Si-I, substitutional gallium dopant, q = -1 by PBEsol (partly with r2SCAN force constants) + T-matrix (remark: not checked against measurements) -> first (lowest) phonon-scattering resonance frequency, from phase shifts, whether sharp or broad 2.9 THz
β-Ga2O3 [C2/m], zinc-lithium pair (Zn_{Ga}–Li_{i}), charge 0, on the Ga site with 6 O at 1.94 to 2.07 Å, atom: Zn with 6 O at 1.91 to 2.29 Å and 1 Li at 2.25 Å, part of the defect by HSE06 ΔSCF on r2SCAN geometries (remark: such values missed their lab check, which had only other elements) -> ΔEB(Zn 2p) relative to Zn_Ga (q = -1) 0.83 eV
monoclinic ZrO2 [P21/c], niobium-vacancy pair (Nb_{Zr}–V_{O}), charge 0, spin 1/2, on the O site with 4 Zr at a mean 2.21 Å, about C1 symmetry, nucleus: Zr with 6 O at 2.04 to 2.25 Å, 3.46 Å from the atom with the most spin by r2SCAN on HSE06 geometries (remark: hardly checked against measurements for such a metal; the isotropic part lacks core polarization; in a test radical the isotropic part was over 25% off the all-electron value) -> Zr-91 spin-dipolar hyperfine constant A_dip (A∥ = A_iso + 2A_dip) -1.02 MHz
a-GaZnO (Ga:Zn = 1:2), Zn atom (with a share of the trapped electrons; neighbours O at 2.03, 2.16 and 2.42 Å; nearest metal Zn at 2.44 Å; 2.08 Å from the defect) at an O vacancy holding one H (charge -1; as H on metal; the missing O was bonded to 1 Ga and 3 Zn; nearest metals Ga at 1.8 Å, Zn at 2.1 Å, Zn at 2.2 Å, Zn at 2.8 Å and Zn at 3.2 Å) by HSE06 ΔSCF on r2SCAN geometries (remark: not checked against measurements; a learned potential made the glass; metals trap two of the electrons, and in HSE06 such forms are almost never as stable as charge +1; without the cell's charged background, about 0.2 eV higher per unit of positive charge) -> zinc 2p core-level binding energy minus its mean value in the film without defects 0.44 eV
sphalerite-type CdTe, silver-hydrogen pair (Ag_{Cd}–H_{i}), charge 0, atom: Te with 1 Ag at 2.72 Å and 3 Cd at 2.81 to 2.82 Å, 2.7 Å from the defect by r2SCAN ΔSCF (remark: such values missed their lab check, which had only other elements) -> Te 3d XPS chemical shift relative to the defect-free host -0.15 eV, initial-state contribution to the Te 3d core-level shift relative to the perfect crystal -0.15 eV, final-state contribution to the Te 3d core-level shift relative to the perfect crystal 0.00 eV
Al-vacancy defect near the interface of pseudomorphically strained Al0.25Ga0.75N on GaN(0001), Al0.25Ga0.75N side of interface 2, which is the N-polar (000-1) face of GaN, 6.1 Å in, 4 N nearest neighbours by HISS (remark: one site in one model; the defect moves or rebonds away from this site; a broken-symmetry spin state; the same calculation in HSE06 missed its lab check) -> effective correlation energy U_eff at charge state +2 -1.24 eV, effective correlation energy U_eff at charge state +1 1.06 eV
V_O near the a-HfO2/a-Al2O3 interface, 0.1 Å deep in the a-Al2O3 layer measured from interface 1, bonded to 1 Al and 2 Hf by r²SCAN (remark: one site in one model; shallow levels aren't counted; the defect moves or rebonds away from this site; a lower structure may be missing) -> energetically favored charge state with the Fermi level at the top of the valence band of amorphous HfO2 2 e, stable charge state at the CBM of amorphous HfO2 -1 e
heterostructure of monolayer SnS2 on polar monolayer CuGaP2Se6, polar layer strained into a √3×√3 on 1×1 coincidence cell at 30° rotation, with both its copper side and its dipole facing SnS2 by optB86b-vdW (remark: not checked against measurements) -> theoretical band gap Eg 0.45 eV
4H-SiC [P63mc], germanium-phosphorus pair (Ge_{Si}–P_{Si}), 4H polytype, charge +1, on the Si site with 4 C at 1.89 to 1.90 Å and the Si site with 4 C at 1.88 to 1.89 Å, atom: Ge with 4 C at 1.95 to 1.99 Å, part of the defect by PBEsol ΔSCF on r2SCAN geometries (remark: such values missed their lab check) -> ΔEB(Ge 2p) relative to Ge_Si (q = 0) 0.45 eV
dissociation of cyclic CH(SiI2)CHCHCHCH* into (Cp)* + SiI2* on Si-terminated Mo5Si3(110) by RPBE//rev-vdW-DF2 -> forward activation barrier from the adsorbed reactant 0.89 eV
a-InZnO (In:Zn = 5:1), O atom (neighbours In at 2.09 Å (which has 6 O), In at 2.09 Å (6 O), In at 2.13 Å (6 O)), pristine, quenched model 1, 1 eV broadening, energies calibrated against the measured ZnO peak by r2SCAN with half a core hole (remark: such values missed their lab check; a learned potential made the glass) -> O K-edge XANES onset energy at σ = 0.25 Mb 531.14 eV, normalized first moment of the O K-edge XAS spectrum over 528–548 eV 538.18 eV, O K-edge XAS peak position (1st of 3 peaks) 533.3 eV, energy of the 2nd of 3 peaks in the O K-edge XANES 537.8 eV, O K-edge XANES peak position (peak 3 of 3) 539.8 eV
the reaction CH3N(C)CH2CNC* → CH3N(C)CHCNC* + H* on Co(0001) by RPBE//rev-vdW-DF2 (remark: not checked against measurements) -> reaction energy for separately adsorbed reactants and products -0.20 eV
isolated Ti adatom on Ru(10-10) by GGA-PBEsol -> adatom–Ru bond length (shortest) at the lowest-barrier diffusion transition state 2.21 Å, vertical distance above the clean surface's outermost atom at the saddle of the minimum-barrier hop 1.39 Å, Bader charge at the saddle point of the lowest-barrier hop 1.08 e, Hirshfeld spin moment (absolute value) of the diffusing adatom at the top of the lowest hopping barrier 0.00 μ_B
rhombohedral AlLaO3 [R-3c], Fe_{i} migration, path: the lowest for long-range travel along one line, charge +3 by r²SCAN (remark: rough, as the host's stress is far from linear; a rival form or path lies close; the supercell may bias an open shell's anisotropy; not checked against measurements) -> rate of change of the diffusion barrier with equibiaxial tensile strain in the (001) plane -222 meV/%, minimum strain derivative of the migration barrier over orientations, uniaxial stress along [100] (tensile strain positive) -307 meV/%, maximum strain derivative of the migration barrier over orientations, uniaxial stress along [100] (tensile strain positive) 132 meV/%
first saddle point for aqueous hydrolysis of the Si-N bond of Si(NH2)2(OH)-NHSiH3, a cluster model of silicon nitride, by water, 1 further explicit water, in pure water, associative path; at this point: Si-O forms and 2 H transfers by B3LYP-D4/C-PCM -> d(Si–N) for the bond to the leaving group 1.739 Å, imaginary frequency magnitude 884 cm⁻¹, d(Si–O) of the forming bond 2.067 Å, bond angle between the attacking and departing groups 85 deg
amorphous InGaZnO_x (In/Ga/Zn molar ratio 10/1/1), In atom (bonded to 6 O; 2.60 Å from the defect) at interstitial H (charge +1; as a hydroxyl; nearest metals In at 2.5 Å, In at 2.6 Å, In at 2.6 Å, In at 2.7 Å and In at 3.2 Å) by r²SCAN (remark: not checked against measurements; a learned potential made the glass; without the cell's charged background, about 0.2 eV higher per unit of positive charge; with the core hole its sign may differ) -> initial-state In 1s core-level shift (CLS) from the mean In binding energy in the defect-free film 0.07 eV, initial-state In 1s core-level binding energy shift relative to the same atom in the defect-free structure 0.02 eV
cubic Y2O3 [Ia-3], nitrogen-silicon pair (N_{O}–Si_{Y}), charge +3, C1 symmetry, local vibrational mode: the 3rd highest of 5 by RPBE at r2SCAN's lattice (remark: its lab check passed, but had no case like this) -> harmonic wavenumber ν̃ 831 cm⁻¹
amorphous InGaZnO_x (In/Ga/Zn molar ratio 2/1/1), hydroxyl's H at interstitial H (charge +1) by r²SCAN (remark: such values missed their lab check, which had only other elements; a learned potential made the glass; some sites aren't minima in HSE06; some sites include a lasting rearrangement of the glass) -> magnitude of the ²H NQCC C_Q, 33-site average 0.233 MHz, lowest absolute value of C_Q(²H) across 33 sites 0.142 MHz, magnitude of the ²H NQCC C_Q, highest of 33 sites 0.299 MHz, standard deviation (1σ) of the magnitude of the ²H quadrupolar coupling constant C_Q over 33 sites 0.048 MHz, average absolute value of C_Q(²H) across the 7 O–H sites whose O has 2 In and 1 Zn bonded neighbors 0.234 MHz, mean abs(C_Q) of ²H over 8 sites where the attached O is coordinated by 3 In 0.257 MHz
gaseous P(NEt2)2(OH), name: bis(diethylamino)(hydroxy)phosphine by ωB97X-D3(BJ) -> ZPE correction 8.088 eV
bilayer of SnSSe (S-Sn-Se from the bottom) on SnSSe (Se-Sn-S from the bottom) with its upper layer shifted 5/12 of the cell's long diagonal from AcB BaC stacking, sites lettered from the bottom, anions in capitals, AcB CbA is at 1/3 by r2SCAN+rVV10 (remark: not checked against measurements) -> energy above the AcB CbA stacking 7.76 meV per unit cell, interlayer spacing d (between the facing atomic planes) 3.155 Å
gaseous Mo(NH2NH)I3 by PBE0-D3(BJ)//ωB97X-D3(BJ) (remark: the singlet is spin-contaminated, so the true gap may be twice this) -> singlet energy relative to the triplet 32.3 kJ/mol
hexagonal CdSe, iron interstitial by r2SCAN+rVV10 -> nearest-neighbour distance dNN of Fe (neighbour: Se), charge +2 2.41 Å, nearest-neighbour distance dNN of Fe (neighbour: Se), charge +1 2.44 Å
unpassivated GaSb(110) surface, etch step CH2F2(g) → CH2F (on 1 Sb) + F (on 1 Ga) (CH2F2 breaking its C-F bond), computational cell spanning 1.58 nm² in the surface plane by r2SCAN+rVV10 (remark: its k-points omit Γ, so the gap may be too wide) -> vacuum-referenced highest occupied eigenvalue of the slab prior to the step -5.12 eV, E_LUMO (slab, before reaction, vs. vacuum) -3.79 eV
hexagonal La2O3, aluminum-vacancy pair (Al_{La}–V_{O}), charge +1, at a 6-fold site of O, C1 but nearly Cs symmetry, local vibrational mode: the 3rd highest of 4, mostly of atoms other than the defect's Al by r²SCAN (remark: its lab check passed, but had no case like this) -> change in harmonic vibrational frequency on ¹⁸O labelling of one ¹⁶O lying 1.81 Å from the Al of the defect -13.7 cm⁻¹